Computed values

(100)-oriented MgCaSb surface (space group No. 139), 4.4-Å-thick slab / HISS / E_vac − E_VBM: 3.64 eV
(010)-oriented ordered Hg0.5Zn0.5Se surface (space group No. 8), 10.3-Å-thick slab / r²SCAN / E_vac − E_VBM: 5.71 eV
(110)-oriented Y2CaSe4 surface (space group No. 74), 5.8-Å-thick slab / r²SCAN / E_vac − E_VBM: 5.61 eV
(11-20)-oriented NaBC surface (space group No. 194), 8.4-Å-thick slab / GGA-PBEsol / E_vac − E_VBM: 3.15 eV
(100)-oriented HgRb2GeSe4 surface (space group No. 82), 3.9-Å-thick slab / GGA-PBEsol / E_vac − E_VBM: 5.31 eV
(100)-oriented Hg2CuBS4 surface (space group No. 82), 13.6-Å-thick slab / r2SCAN+rVV10 / E_vac − E_VBM: 5.81 eV
(100)-oriented Al3PAs2 surface (space group No. 5), 17.8-Å-thick slab / HISS / E_vac − E_VBM: 6.20 eV
(110)-oriented MgCaSrAsSb surface (space group No. 36), 8.7-Å-thick slab / r²SCAN / E_vac − E_VBM: 3.16 eV